Calculated properties

Compound, System, Theory, Remark, Result
(2×1)-reconstructed silicon (100) surface with one fluorine atom bonded to each dimer atom, "one impact of a neutral 25 eV Cl atom, incident along the normal, aimed at a point 0.1 Å from the highest Si atom, on a line that passes 0.59 Å from F 1.5 Å above the top and 0.10 Å from Si at the top, slab at 0 K", PBEsol on r2SCAN geometries, "not checked against measurements; one trajectory, not a mean", "ΔE_final of the relaxed Cl-holding slab and everything that left it, at rest, relative to the untouched slab plus free Cl 1.04 eV"
"bare Si0.5Ge0.5(100), with buckled dimers (p(2×2))", "one impact of a neutral 50 eV Ar atom, incident along the normal, on a line that passes 0.80 Å from Ge at the top and 1.81 Å from Ge 1.5 Å below the top, slab at 0 K", RPBE on r2SCAN geometries, "not checked against measurements; not converged with the k-mesh; one trajectory, not a mean", residual energy change ΔE (relaxed slab and departed species at rest minus unperturbed slab and free projectile) 10.90 eV
pristine tungsten (110) surface, "one impact of a neutral 5 eV Cl atom, incident along the normal, on a line that passes 0.87 Å from W at the top and 0.84 Å from W 2.1 Å below the top, slab at 0 K", PBEsol on r2SCAN geometries, "not checked against measurements; a longer run might end differently; one trajectory, not a mean", "ΔE_final of the relaxed Cl-holding slab and everything that left it, at rest, relative to the untouched slab plus free Cl -4.45 eV"
"reconstructed β-Si3N4(0001) surface, free of adsorbates", "one impact of a neutral 25 eV O atom, incident along the normal, on a line that passes 1.78 Å from N 0.8 Å below the top and 0.46 Å from Si 1.9 Å below the top, slab at 0 K", RPBE on r2SCAN geometries, "not checked against measurements; one trajectory, not a mean", "ΔE_final of the relaxed O-holding slab and everything that left it, at rest, relative to the untouched slab plus free O -4.05 eV"
two-dimensional MoS2 monolayer, "one impact of a neutral 5 eV F atom, incident along the normal, aimed at a point 0.1 Å from the highest Mo atom, on a line that passes 1.77 Å from S at the top and 1.80 Å from S at the top, slab at 0 K", PBEsol on r2SCAN geometries, "not checked against measurements; one trajectory, not a mean", "ΔE_final of the relaxed F-holding slab and everything that left it, at rest, relative to the untouched slab plus free F -1.88 eV"